First-principles data

When zirconium tin carbide (ZrSn₃C₄) (space group P-43m, cubic) is calculated with DFT-PBEsol, the mass density is 6.409 g/cm^3, the mean nearest-neighbour distance is 2.181 Å, the lattice parameter a is 5.044 Å, the average distance from Zr to its 4 nearest neighbors is 2.178 Å and the average distance from Sn to its 4 nearest neighbors is 2.186 Å.
We ran DFT-PBEsol on SnGe₂SiO₈ (space group P-1, triclinic) and found that its mass density is 6.015 g/cm^3, its mean nearest-neighbour distance is 1.845 Å, its lattice parameter a is 4.475 Å, its unit cell dimension b is 5.305 Å, its c is 5.305 Å and its average distance from Ge to its 6 nearest neighbors is 1.906 Å.
When hafnium titanium vanadium oxide (HfTi₂VO₈) (space group Cm, monoclinic) is calculated with DFT (r2SCAN), the mass density is 5.033 g/cm^3, the mean nearest-neighbour distance is 1.863 Å, the lattice parameter a is 12.42 Å, the unit cell dimension b is 3.801 Å, the c is 6.623 Å and the conventional unit-cell parameter β is 107.0 degrees.
When spinel Zr₃N₄ is calculated with DFT-PBEsol, the mass density is 5.836 g/cm^3, the mean nearest-neighbour distance is 2.124 Å, the lattice parameter a is 9.088 Å and the average distance from Zr to its 4 nearest neighbors is 2.166 Å. In experiments on Zr3N4 (cubic (c-Zr3N4), I-43d), the density is 7.15 g/cm³.